Computed values

DFT-PBE gives Sr2CoReO6 [I4/m] a calculated density of 6.88 g/cm^3 and an E_coh of 5.55 eV atom⁻¹.
r²SCAN+rVV10 predicts that monoclinic ordered Rb0.5K1.5PtTe2 [Cm] has a calculated density of 5.50 g/cm^3, a ΔE vs. competing phases of 17 meV/atom and an E_coh of 3.50 eV atom⁻¹.
DFT-r2SCAN gives rhombohedral Mo3Se2I2 [R3] a calculated density of 6.56 g/cm^3, a ΔE vs. competing phases of 44 meV/atom and an E_coh of 3.97 eV atom⁻¹.
DFT-r2SCAN gives monoclinic Sr2OsO5 [C2/c] a calculated density of 6.64 g/cm^3, a ΔE vs. competing phases of 148 meV/atom and an E_coh of 5.36 eV atom⁻¹.
DFT-PBE predicts that tetragonal Ta3Co5B2 [P4/mbm] has a calculated density of 12.44 g/cm^3, a ΔE vs. competing phases of 76 meV/atom, an E_coh of 6.60 eV atom⁻¹ and an electronic density of states at the Fermi level N(EF) of 0.91 per eV per atom.
DFT-r2SCAN predicts that trigonal Yb2CH2 [P-3m1] has a calculated density of 9.09 g/cm^3, a ΔE vs. competing phases of 157 meV/atom, an E_coh of 3.64 eV atom⁻¹ and an electronic density of states at the Fermi level N(EF) of 1.69 per eV per atom.
DFT-r2SCAN predicts that hexagonal NaC6 [P6_3/mmc] has a calculated density of 2.16 g/cm^3, a ΔE vs. competing phases of 14 meV/atom, an E_coh of 6.67 eV atom⁻¹ and an electronic density of states at the Fermi level N(EF) of 0.23 per eV per atom.
r²SCAN+rVV10 predicts that monoclinic ordered AlOBr0.5Cl0.5 [Pm] has a calculated density of 3.35 g/cm^3, a ΔE vs. competing phases of 252 meV/atom and an E_coh of 4.97 eV atom⁻¹.
r²SCAN+U gives monoclinic K3Mn2SbO6 [C2/m] a calculated density of 4.46 g/cm^3.
r²SCAN+U+rVV10 predicts that Mn4AsCl5 [C2/m] has a calculated density of 3.60 g/cm^3 and a ΔE vs. competing phases of 23 meV/atom.
DFT-r2SCAN gives CaZn5 [P6/mmm] a calculated density of 5.97 g/cm^3 and an electronic density of states at the Fermi level N(EF) of 0.30 per eV per atom.
DFT-PBE predicts that rock-salt LaN [Fm-3m] has a calculated density of 6.78 g/cm^3, an E_coh of 6.03 eV atom⁻¹ and an electronic density of states at the Fermi level N(EF) of 0.04 per eV per atom. In experiments on it, the density is 6.73 g/cm³ and the cohesive energy is 289 kcal/mol, or 6.27 eV per atom (six-coordinate structure).
DFT-PBE gives monoclinic La2Pt3Bi [P2_1/m] (spin polarization neglected) a calculated density of 12.06 g/cm^3, an E_coh of 5.55 eV atom⁻¹ and an electronic density of states at the Fermi level N(EF) of 0.58 per eV per atom.
DFT-r2SCAN predicts that orthorhombic Sr2BN2Cl [Pnma] has a calculated density of 3.46 g/cm^3, a ΔE vs. competing phases of -33 meV/atom and an E_coh of 5.15 eV atom⁻¹. In experiments on Sr2BN2Cl (orthorhombic), the density is 3.501 g/cm³ (X-ray density).
DFT-r2SCAN gives tetragonal U2Pt2Sn [P4_2/mnm] (spin polarization neglected) a calculated density of 15.77 g/cm^3, an E_coh of 5.70 eV atom⁻¹ and an electronic density of states at the Fermi level N(EF) of 1.651 per eV per atom.
DFT-r2SCAN predicts that UOsAl [Cmcm] has a calculated density of 14.34 g/cm^3, an E_coh of 6.13 eV atom⁻¹ and an electronic density of states at the Fermi level N(EF) of 0.999 per eV per atom.